Computed values

- Ag$_{3}$Nb$_{4}$S$_{8}$ (P6$_{3}$mc), element: Ag, temperature: 600, vacancies: 0: PET-MAD corrected by r2SCAN, by classical dynamics log₁₀ D*_Ag (600 K, perfect crystal, value or upper limit) -4.87 log₁₀ of cm²/s, activation energy of silver self-diffusion in the defect-free crystal from molecular dynamics with a DFT-corrected interatomic potential 0.16 eV
- hexagonal MgB$_{2}$, dilute Be impurity: DFT (r2SCAN) solution energy of Be on the B site 1.49 eV, ΔH$_{sol}$(Be on B site) at saturation 1.49 eV, relaxation volume of Be on the B site 5.5 Å³, E$_{b}$(Be_B–vacancy) 0.38 eV
- alpha'-Sr$_{2}$SiO$_{4}$ (Pnma): hybrid DFT (HSE06) calculated smallest direct gap 6.24 eV
- CoZn$_{2}$ (P$\bar{3}$m1): DFT (r2SCAN) (remark: the magnetic order is undecided) site magnetic moment (max.) 1.67 μB, saturation magnetisation μ_0M_s 0.48 T, spin polarization ratio at the Fermi energy (absolute value) 47 %, E(lowest non-FM order) − E(FM) 4 meV per magnetic atom
- Rb$_{2}$InAlS$_{4}$ (C2): r2SCAN+rVV10 formation energy -1.29 eV per atom
- Sr$_{2}$La$_{2}$Bi$_{3}$ (R$\bar{3}$m): r2SCAN+rVV10 rigidity modulus 16 GPa, modulus of elasticity 38 GPa
- Sc$_{5}$Zr$_{10}$HgB$_{28}$Bi (P3m1): DFT (r2SCAN) crystallographic density D$_{x}$ 6.12 g/cm3, decomposition energy ΔE$_{d}$ (compound minus competing phases) 34 meV atom⁻¹, cohesive energy 6.59 eV per atom, density of states at the Fermi level 0.18 per eV per atom
- Cs$_{2}$BaTe$_{2}$ (P$\bar{3}$m1): r2SCAN+rVV10 crystallographic density D$_{x}$ 4.44 g/cm3, decomposition energy ΔE$_{d}$ (compound minus competing phases) 111 meV atom⁻¹, cohesive energy 3.25 eV per atom
- LiThCu$_{4}$ (10$\bar{1}$3) (P6$_{3}$mc): DFT (r2SCAN) surface energy 1.44 J/m2
- ScNi (Pnma), (102) surface, no spin: DFT (r2SCAN) WF 3.50 eV
- BaAs2 (P21/c): r2SCAN+rVV10 rigidity modulus 19 GPa, modulus of elasticity 50 GPa
- Zn$_{3}$Ga$_{2}$N$_{4}$ (P6$_{3}$/mmc): DFT (r2SCAN) total magnetic moment per atom 0.00 μB per atom
- Rb$_{2}$TiO$_{3}$ (Cmcm), ion: Cu, by: interstitial, directions: 1: a search for hops corrected in HSE06 (with a learned potential, which alone relaxed some or all structures) (remark: here with no correction for the supercell's size) E$_{m}$ (Cu_i, lowest-barrier path, HSE06) 0.6 eV
- Y$_{3}$C$_{2}$ (P$\bar{3}$m1): r2SCAN+rVV10 formation energy -0.43 eV per atom
- layered perovskite Rb$_{2}$MgF$_{4}$: hybrid DFT (HSE06) calculated smallest direct gap 8.88 eV
- Li$_{5}$CuO$_{4}$ (C2/m): DFT (r2SCAN) self-trapping energy for holes 0.23 eV, depth of the hole polaron level 0.85 eV
- Ti$_{2}$Ga$_{5}$Ge (P4$_{2}$/nnm): DFT (r2SCAN) volume per atom 15.4 Å³/atom
- BaMg$_{2}$AsN (Cmcm): DFT (r2SCAN) total magnetic moment per atom 0.00 μB per atom
- Ba$_{38}$O$_{39}$ (I4/m): DFT (r2SCAN) formation energy -2.71 eV per atom
- Ni$_{3}$Al$_{4}$O$_{9}$ (C2/m): DFT (r2SCAN) crystallographic density D$_{x}$ 4.74 g/cm3, decomposition energy ΔE$_{d}$ (compound minus competing phases) 26 meV atom⁻¹, cohesive energy 5.86 eV per atom
- RbMgAlH6 (P3m1): DFT (r2SCAN) self-trapping energy for holes 0.52 eV, depth of the hole polaron level 2.06 eV
- TeSe3 (P3121), (11-20) surface: r2SCAN+rVV10 surface energy 0.22 J/m2
- ThFe$_{3}$Hg$_{2}$ (10$\bar{1}$0) (P6/mmm): DFT (r2SCAN) (remark: perhaps lowered by a distortion) surface energy 1.06 J/m2
- CuGaSiTe$_{4}$ (I$\bar{4}$): hybrid DFT (HSE06) calculated smallest direct gap 2.11 eV, calculated band gap including spin-orbit coupling 1.56 eV, crystallographic density D$_{x}$ 5.34 g/cm3, decomposition energy ΔE$_{d}$ (compound minus competing phases) 13 meV atom⁻¹; vs expt.: CuGaSiTe4 (tetragonal): density = 5.25 g/cm³ (calculated from X-ray cell)
- LaPt (I4$_{1}$/amd): DFT (r2SCAN) volume per atom 25.4 Å³/atom
- AgPt$_{2}$Se$_{4}$ (1 0 $\bar{1}$) (P2/m): DFT (r2SCAN) (remark: may be polar) surface energy 0.65 J/m2
- simple hexagonal Sn: r2SCAN+rVV10 compression modulus 57 GPa; vs expt.: Sn (I41/amd): bulk modulus = 52 GPa
- KSrIrTaO6 (F-43m): DFT (r2SCAN) formation energy -2.38 eV per atom
- CoNiB$_{2}$ (Amm2): DFT (r2SCAN) total magnetic moment per atom 0.00 μB per atom
- Li12Mo5O20(AsO4) (P1): DFT (r2SCAN) compression modulus 46 GPa
- NaBi$_{2}$OS$_{2}$Cl (P4/nmm): r2SCAN+rVV10 volume per atom 21.8 Å³/atom
- Cs3ErAs2 (Ia-3): DFT (r2SCAN) (remark: 4f moments left out) total magnetic moment per atom 0.00 μB per atom